* WS2 [P63/mmc], sheet, 5 layers: PBE+D3(BJ) average nearest-neighbor distance 2.408 Å, vertical distance between the top and bottom atoms 27.47 Å, average layer-to-layer distance 6.079 Å
* NbMoS2Se2 [P3m1], W substituting for Mo, 1 in 4: RPBE (remark: doubtful: it includes the strain energy of another functional's geometry) substitution energy E_sub 0.27 eV
* ordered CsBr0.75Cl0.25 [Im-3m]: DFT (PBEsol) polycrystalline P-wave velocity 2.550 km/s, transverse wave speed cT in a polycrystalline solid 1.470 km/s, elastic Debye temperature θD 145.6 K
* WTeSe [Pm], free-standing 2D crystal, 2 monolayers: PBE+D3(BJ) (remark: doubtful) density of states N(E) averaged over approximately EF ± 0.2 eV 0.141 states/eV per atom
* NbTiSi4 (010) [Amm2], 7.0 Å thick film: DFT (PBE) density of states N(E) averaged over approximately EF ± 0.2 eV 0.491 states/eV per atom
* Al6Cu (100) [C2/m], 11.2 Å thick film: DFT (PBEsol) density of states N(E) averaged over approximately EF ± 0.2 eV 0.399 states/eV per atom
* AlTi, (110)-oriented film, approximately 10 Å thick, {100} in cubic notation: DFT (PBE) calculated band gap 0.00 eV
* BiSbSe2Te [Cm], point defect S_Se (site 1 of 4), on 1 of 12 sublattice sites: r2SCAN+D3(BJ) cell parameter a 7.224 Å, unit-cell parameter b 12.51 Å, unit-cell parameter c 10.13 Å, average bond length at the dopant site (3 nearest neighbors) 2.726 Å, relative change in volume per atom -0.514 %